Q: What does PBE0-D3(BJ) give for gaseous Lu(NH2)3?
A: The coordination bond length Lu-N, central atom to ligand is 2.108 Å, the partial charge on the central Lu from IAO population analysis is 1.33 e and the Q_Bader of the central Lu is 2.12 e.